Computed values

Calculations on CuAu-type InGaAs$_2$ (-1.5% (001) biaxial strain) with vdW-DF-C09 yield a lowest optical phonon at the zone centre (negative if imaginary) of 58.45 cm⁻¹.
With GW (G0W0@PBE), we obtain for BaSrTi2O6 (space group Pm) a calculated band gap of 3.8 eV. In the lab, Ba0.5Sr0.5TiO3 (alloy, Pm-3m) shows an optical gap of 3.05 eV (film, spin-coated at 5500 rpm on Si(100), annealed 850 C, reflectance Tauc plot).
With rev-vdW-DF2, we obtain for InGaS3 (space group C2/m) (+1% biaxial strain in the (001) plane, other dimensions held) (remark: doubtful) a hole mass (harmonic mean over directions) of 1.106 m_e.
Calculations on AgIn5S8 (space group F-43m) (+2% biaxial strain in the (001) plane, other dimensions held) with SevenNet-0 (machine-learned potential) yield an energy relative to the unstrained cell of 6.860 meV/atom and a mean in-plane stress, positive in tension of 2.194 GPa.
Calculations on InSb (space group #216) (lattice fixed to that of GaSb) with r2SCAN yield a calculated smallest direct gap of 1.290 eV. As measured, unstrained InSb (sphalerite, F-43m) has a band gap of 0.18 eV (at Γ).
With HSE06, we obtain for InBiS$_2$ (space group #156) a calculated smallest direct gap of 2.155 eV.
Calculations on Sn$_2$Si$_2$CGe$_3$ (space group #160) with PET-MAD-S 1.6 (machine-learned potential) yield an elastic constant C44 of 35.40 GPa.
Calculations on GaAlAsSb (space group P3m1) with PBE+D3(BJ) yield a calculated band gap of 0.3 eV.